Formula	Symmetry	System	Method	Remark	Result
intermetallic Hf2Pd	Fd-3m	r2SCAN-relaxed structure	r2SCAN + SOC + Boltzmann transport with a constant relaxation time	the same calculation in r2SCAN missed its lab check on Hall coefficients for a constant mean free path; it has a gap, or nearly one, in some functional, so may be no metal	ordinary Hall effect (OHE) coefficient at 295 K (weak field, negative for electrons) 8.64 ×10⁻¹⁰ m³/C
α-Ti2Be17	-	r2SCAN-relaxed structure	r2SCAN + Boltzmann transport with a constant mean free path	this method missed its lab check	initial slope dρ_H/dB of the ordinary Hall resistivity for B ∥ a at 295 K (negative if electron-like) 3.50 ×10⁻¹⁰ m³/C; R_H (ordinary, B → 0, B ∥ c, T = 295 K, negative if electron-like) 1.93 ×10⁻¹⁰ m³/C; 295 K ordinary Hall coeff. (low field, avg. over directions, − for electrons, + for holes) 2.98 ×10⁻¹⁰ m³/C
CsCl-type LaIn	Pm-3m	r2SCAN-relaxed structure	HSE06 + Boltzmann transport with a constant relaxation time	the same calculation in r2SCAN missed its lab check on Hall coefficients for a constant mean free path; the lattice has imaginary phonons at 295 K in one or more functionals; the mean Hall coefficient's sign depends on the scattering that is assumed	ordinary Hall effect (OHE) coefficient at 295 K (weak field, negative for electrons) -12.6 ×10⁻¹⁰ m³/C
TiAl3-type HfGa3	-	r2SCAN-relaxed structure	r2SCAN + Boltzmann transport with a constant relaxation time	this method missed its lab check on Hall coefficients for a constant mean free path; the mean Hall coefficient's sign depends on the scattering that is assumed	initial slope dρ_H/dB of the ordinary Hall resistivity for B ∥ a at 295 K (negative if electron-like) -0.575 ×10⁻¹⁰ m³/C; R_H (ordinary, B → 0, B ∥ c, T = 295 K, negative if electron-like) 0.572 ×10⁻¹⁰ m³/C; 295 K ordinary Hall coeff. (low field, avg. over directions, − for electrons, + for holes) -0.192 ×10⁻¹⁰ m³/C
zirconium monotelluride	P-6m2	-	r2SCAN + Boltzmann transport with electron-phonon scattering	this method missed its lab check on Hall coefficients for a constant mean free path; its Fermi surface is small, so slight doping could change this greatly	initial slope dρ_H/dB of the ordinary Hall resistivity for B ∥ a at 295 K (negative if electron-like) 356 ×10⁻¹⁰ m³/C; R_H (ordinary, B → 0, B ∥ c, T = 295 K, negative if electron-like) 161 ×10⁻¹⁰ m³/C; 295 K ordinary Hall coeff. (low field, avg. over directions, − for electrons, + for holes) 291 ×10⁻¹⁰ m³/C; μ_Hall (295 K, e-ph scattering only, from direction-averaged quantities) 720 cm²/(V s)
Hf4CuSi4 (hafnium copper silicide)	C2/m	structure optimized with r2SCAN, axes chosen so that a > c > b	r2SCAN + Boltzmann transport with a constant mean free path	this method missed its lab check	295 K ordinary Hall coeff. (low field, avg. over directions, − for electrons, + for holes) 6.70 ×10⁻¹⁰ m³/C
intermetallic Nb3Be2	P4/mbm	r2SCAN-relaxed structure	r2SCAN + Boltzmann transport with a constant relaxation time	this method missed its lab check on Hall coefficients for a constant mean free path	initial slope dρ_H/dB of the ordinary Hall resistivity for B ∥ a at 295 K (negative if electron-like) 1.40 ×10⁻¹⁰ m³/C; R_H (ordinary, B → 0, B ∥ c, T = 295 K, negative if electron-like) 2.55 ×10⁻¹⁰ m³/C; 295 K ordinary Hall coeff. (low field, avg. over directions, − for electrons, + for holes) 1.78 ×10⁻¹⁰ m³/C
B33 HfNi	-	cell edges ordered a < c < b	PBEsol + Boltzmann transport with electron-phonon scattering	the same calculation in r2SCAN missed its lab check on Hall coefficients for a constant mean free path; the phonons aren't converged	initial slope dρ_H/dB of the ordinary Hall resistivity for B ∥ a at 295 K (negative if electron-like) -4.53 ×10⁻¹⁰ m³/C; ordinary Hall coefficient R_0 at 295 K in a weak field parallel to b (negative for electron-like carriers) -2.47 ×10⁻¹⁰ m³/C; R_H (ordinary, B → 0, B ∥ c, T = 295 K, negative if electron-like) -2.42 ×10⁻¹⁰ m³/C; 295 K ordinary Hall coeff. (low field, avg. over directions, − for electrons, + for holes) -3.14 ×10⁻¹⁰ m³/C; μ_Hall (295 K, e-ph scattering only, from direction-averaged quantities) 12 cm²/(V s)
intermetallic K2Au3	Immm	relaxed using the r2SCAN functional, a the shortest axis and c the longest	r2SCAN + Boltzmann transport with a constant mean free path	this method missed its lab check; a component's sign depends on the scattering that is assumed; so anisotropic that a polycrystal's value can lie far from the mean	initial slope dρ_H/dB of the ordinary Hall resistivity for B ∥ a at 295 K (negative if electron-like) -5.27 ×10⁻¹⁰ m³/C; ordinary Hall coefficient R_0 at 295 K in a weak field parallel to b (negative for electron-like carriers) -6.14 ×10⁻¹⁰ m³/C; R_H (ordinary, B → 0, B ∥ c, T = 295 K, negative if electron-like) 0.286 ×10⁻¹⁰ m³/C; 295 K ordinary Hall coeff. (low field, avg. over directions, − for electrons, + for holes) -3.71 ×10⁻¹⁰ m³/C
fluorite-type platinum dialuminide	Fm-3m	r2SCAN-relaxed structure	r2SCAN + Boltzmann transport with a constant relaxation time	this method missed its lab check on Hall coefficients for a constant mean free path	ordinary Hall effect (OHE) coefficient at 295 K (weak field, negative for electrons) 1.03 ×10⁻¹⁰ m³/C
LaPdHg	P-62m	r2SCAN structure	HSE06 + Boltzmann transport with a constant relaxation time	the same calculation in r2SCAN missed its lab check on Hall coefficients for a constant mean free path	initial slope dρ_H/dB of the ordinary Hall resistivity for B ∥ a at 295 K (negative if electron-like) -2.02 ×10⁻¹⁰ m³/C; R_H (ordinary, B → 0, B ∥ c, T = 295 K, negative if electron-like) -3.57 ×10⁻¹⁰ m³/C; 295 K ordinary Hall coeff. (low field, avg. over directions, − for electrons, + for holes) -2.54 ×10⁻¹⁰ m³/C
TaRh2	Pnma	r2SCAN structure, axes b < a < c	HSE06 + Boltzmann transport with a constant relaxation time	the same calculation in r2SCAN missed its lab check on Hall coefficients for a constant mean free path	initial slope dρ_H/dB of the ordinary Hall resistivity for B ∥ a at 295 K (negative if electron-like) 6.67 ×10⁻¹⁰ m³/C; ordinary Hall coefficient R_0 at 295 K in a weak field parallel to b (negative for electron-like carriers) 13.7 ×10⁻¹⁰ m³/C; R_H (ordinary, B → 0, B ∥ c, T = 295 K, negative if electron-like) 18.9 ×10⁻¹⁰ m³/C; 295 K ordinary Hall coeff. (low field, avg. over directions, − for electrons, + for holes) 13.1 ×10⁻¹⁰ m³/C
Zr5Al4	P63/mcm	r2SCAN structure	HSE06 + Boltzmann transport with a constant mean free path	the same calculation in r2SCAN missed its lab check; so anisotropic that a polycrystal's value can lie far from the mean	initial slope dρ_H/dB of the ordinary Hall resistivity for B ∥ a at 295 K (negative if electron-like) -1.14 ×10⁻¹⁰ m³/C; R_H (ordinary, B → 0, B ∥ c, T = 295 K, negative if electron-like) 8.99 ×10⁻¹⁰ m³/C; 295 K ordinary Hall coeff. (low field, avg. over directions, − for electrons, + for holes) 2.23 ×10⁻¹⁰ m³/C
BaSb3	C2/m	r2SCAN structure, axes c < b < a	LAK + Boltzmann transport with a constant mean free path	the same calculation in r2SCAN missed its lab check; without dispersion, so weakly bound layers or chains may lie too far apart; its Fermi surface is small, so slight doping could change this greatly; the mean Hall coefficient's sign depends on the scattering that is assumed; so anisotropic that a polycrystal's value can lie far from the mean	295 K ordinary Hall coeff. (low field, avg. over directions, − for electrons, + for holes) -23.4 ×10⁻¹⁰ m³/C
intermetallic LaNiIn4	Cmcm	r2SCAN-optimized geometry with lattice parameters a < c < b	r2SCAN + Boltzmann transport with a constant mean free path	this method missed its lab check; a component's sign depends on the scattering that is assumed	initial slope dρ_H/dB of the ordinary Hall resistivity for B ∥ a at 295 K (negative if electron-like) -0.792 ×10⁻¹⁰ m³/C; ordinary Hall coefficient R_0 at 295 K in a weak field parallel to b (negative for electron-like carriers) 3.63 ×10⁻¹⁰ m³/C; R_H (ordinary, B → 0, B ∥ c, T = 295 K, negative if electron-like) 4.09 ×10⁻¹⁰ m³/C; 295 K ordinary Hall coeff. (low field, avg. over directions, − for electrons, + for holes) 2.31 ×10⁻¹⁰ m³/C
La3Ta2N6 (lanthanum tantalum nitride)	I4/mmm	r2SCAN-relaxed structure	PBEsol + Boltzmann transport with a constant relaxation time	the same calculation in r2SCAN missed its lab check on Hall coefficients for a constant mean free path; so anisotropic that a polycrystal's value can lie far from the mean	initial slope dρ_H/dB of the ordinary Hall resistivity for B ∥ a at 295 K (negative if electron-like) -7.04 ×10⁻¹⁰ m³/C; R_H (ordinary, B → 0, B ∥ c, T = 295 K, negative if electron-like) -13.1 ×10⁻¹⁰ m³/C; 295 K ordinary Hall coeff. (low field, avg. over directions, − for electrons, + for holes) -9.04 ×10⁻¹⁰ m³/C